First-principles data

HfMoCN [P3m1], under biaxial strain of +3% in the (0001) plane by TPSS -> DOS within ~0.2 eV of EF 0.493 states/eV per atom, mean Fermi velocity ⟨vF⟩ 3.807 10⁵ m/s
WNbSb2 [P-6m2] by GGA-PBEsol -> DOS within ~0.2 eV of EF 0.724 states/eV per atom, mean Fermi velocity ⟨vF⟩ 3.316 10⁵ m/s
WMoN2 [Imm2], uniaxial ε_[100] = +1%, ε⊥ = 0 by GGA-PBEsol (remark: doubtful: the average over energy may be far from the value at the Fermi level itself, and can even change the other way) -> DOS within ~0.2 eV of EF 0.424 states/eV per atom
NiAuSn6Bi2 [C2] by GGA-PBE -> DOS within ~0.2 eV of EF 0.466 states/eV per atom
simple cubic Sb, pressure: 4.5 GPa by DFT-LDA -> DOS within ~0.2 eV of EF 0.455 states/eV per atom, mean Fermi velocity ⟨vF⟩ 16.14 10⁵ m/s
HfZrNiP [Pm] by GGA-PBE -> DOS within ~0.2 eV of EF 0.684 states/eV per atom
AuBiPF [P3m1] by optB88-vdW -> DOS within ~0.2 eV of EF 0.521 states/eV per atom, mean Fermi velocity ⟨vF⟩ 5.229 10⁵ m/s
CoPd [R-3m] by rSCAN -> DOS within ~0.2 eV of EF 1.015 states/eV per atom, mean Fermi velocity ⟨vF⟩ 3.905 10⁵ m/s, near-EF spin polarization -74.11 %, largest atomic spin magnetic moment 2.113 μB; vs lab value: CoPd (phase not stated): ordered moment 1.97 μB (for Co, neutron diffraction)